Simulation summary

Ag₆BiMg (#187), Au on the Ag site (Au_Ag) (site 2 of 2), 1 in 18
functional: DFT-PBEsol
energy of substitution: -0.27 eV

NbPt6In (P4/mmm), Ta substituting for Nb, 1 in 4
functional: DFT-HSE06
energy of substitution: -0.37 eV

C₇Hf₃Ta₄ (#2), Sc on the Hf site (Sc_Hf) (site 2 of 2), 1 in 6
functional: PET-OMat-S (machine-learned potential)
energy of substitution: 0.28 eV

NaNb₃O₈ (sodium triniobate) (#59), Ta on the Nb site (Ta_Nb) (4-fold site), 1 in 12
functional: r2SCAN+D3(BJ)
energy of substitution: -0.61 eV

MoS₈TaW₂ (#8), Se on the S site (Se_S) (site 1 of 8), 1 in 32
functional: rVV10
remark: doubtful: it relaxed to a cell whose proportions differ from the given one's by over 8%
energy of substitution: 0.58 eV

Ru₃Sc₂Sn (#164), Ag on the Ru site (Ag_Ru) (next to 6 Sc and 2 Sn), 1 in 18
functional: DFT-HSE06
remark: doubtful
energy of substitution: 0.45 eV

CSi₁₀Sn (#6), P on the Si site (P_Si) (site 10 of 10), 1 in 40
functional: DFT-r2SCAN
energy of substitution: -0.23 eV

InMg₇ (#12), Ag on the In site (Ag_In), 1 in 4
functional: DFT-PBEsol
energy of substitution: 0.14 eV

ordered In₀.₂Al₀.₈P₀.₂As₀.₈ (#44), Si on the Al site (Si_Al) (site 2 of 4), 1 in 20
functional: PET-OMat-S (machine-learned potential)
energy of substitution: 1.19 eV

AlBiF₆ (#148), Hf on the Bi site (Hf_Bi), 1 in 4
functional: MACE-MPA-0 (machine-learned potential)
remark: doubtful: it relaxed to a cell whose proportions differ from the given one's by over 8%
energy of substitution: -5.06 eV

Mn₂Ti (#227), Fe on the Mn site (Fe_Mn), 1 in 16
functional: DFT-PBEsol
energy of substitution: 0.00 eV

wurtzite-stannite copper zinc silicon sulfide, Ga on the Zn site (Ga_Zn), 1 in 4
functional: r2SCAN+D3(BJ)
energy of substitution: 1.66 eV

RbLiMoO₄ (rubidium lithium molybdate) (#9), Na on the Li site (Na_Li), 1 in 4
functional: DFT-r2SCAN
energy of substitution: 0.78 eV

Ga4GeSb2Te (I-42m), In substituting for Ga, 1 in 16
functional: r2SCAN+SOC
remark: doubtful: it includes the strain energy of another functional's geometry
energy of substitution: 0.10 eV

InTe (Fm-3m), Zn substituting for In, 1 in 16
functional: DFT (LDA)
remark: doubtful: it includes the strain energy of another functional's geometry
energy of substitution: 0.47 eV

La2BiO2 (I4/mmm), Ag substituting for Bi, 1 in 5
functional: DFT-PBEsol
energy of substitution: 1.38 eV

ordered Hf₀.₆Zr₀.₄S₀.₂Se₁.₈ (#156), Sb on the Se site (Sb_Se) (site 1 of 9), 1 in 36
functional: optPBE-vdW
remark: doubtful: it includes the strain energy of another functional's geometry
energy of substitution: 2.38 eV

BiIn₃Se₆ (#11), Pb on the In site (Pb_In) (site 2 of 3), 1 in 12
functional: DFT-PBEsol
energy of substitution: 0.83 eV

Cu₄Ga₆Y (#187), Al on the Ga site (Al_Ga) (12-fold site), 1 in 18
functional: MS0
remark: doubtful: it includes the strain energy of another functional's geometry
energy of substitution: -0.11 eV

Sn₃Y₅ (#193), Lu on the Y site (Lu_Y) (15-fold site), 1 in 20
functional: BEEF-vdW
remark: doubtful: it includes the strain energy of another functional's geometry
energy of substitution: 0.25 eV

Ca2ScRh7P3 (I-4m2), Y substituting for Ca, 1 in 4
functional: MS-B86bl
remark: doubtful: it includes the strain energy of another functional's geometry
energy of substitution: -1.35 eV

Ca₉In₃O₂ (#164), Sn on the In site (Sn_In) (site 2 of 2), 1 in 6
functional: DFT-PBEsol
energy of substitution: -1.02 eV

LiBaSb (P63/mmc), Na substituting for Li, 1 in 8
functional: DFT-r2SCAN
energy of substitution: 0.48 eV

Y2CoAl (P4/mmm), Sn substituting for Al, 1 in 8
functional: DFT-HSE06
energy of substitution: -0.76 eV

KLaS₄Si (#4), Pb on the K site (Pb_K), 1 in 4
functional: DFT-PBEsol
energy of substitution: 3.12 eV

Ti2V2GeSi (P4mm), Zr substituting for V, 1 in 8
functional: DFT-PBEsol
energy of substitution: 0.82 eV

Hg₄Te₇Zn₃ (#8), Al on the Hg site (Al_Hg) (site 4 of 4), 1 in 12
functional: DFT-r2SCAN
remark: doubtful
energy of substitution: -0.21 eV

rock-salt InP (Fm-3m), Mg substituting for In, 1 in 16
functional: optB88-vdW
remark: doubtful: it includes the strain energy of another functional's geometry
energy of substitution: -0.75 eV

AlFe₂Mn (#139), In on the Mn site (In_Mn), 1 in 8
functional: DFT-PBEsol
energy of substitution: 1.74 eV

Pt₂Ti₃Zn (#51), vanadium on the Ti site (next to 4 Pt, 4 Ti and 4 Zn), 1 in 12
functional: PET-OMat-S (machine-learned potential)
energy of substitution: 0.65 eV

ordered InP₀.₂₅As₀.₂₅Sb₀.₅ (#156), Te on the As site (Te_As), 1 in 4
functional: mBEEF
remark: doubtful: it includes the strain energy of another functional's geometry
energy of substitution: 0.32 eV

Ga2SeS (R3m), P substituting for S, 1 in 7
functional: r2SCAN+D3(BJ)
energy of substitution: 1.77 eV